Simulation summary

Within r2SCAN with HSE06 band edges, zirconium at the yttrium position (Zr$_{\mathrm{Y}}$) in trigonal yttrium oxide fluoride (remark: less sure for a partly filled d or f shell; the host's gap may be too narrow; this method missed its lab check) is found to have a (1+/0) charge transition level above the VBM of 5.52 eV and a (1+/0) charge transition level below the CBM of 1.12 eV.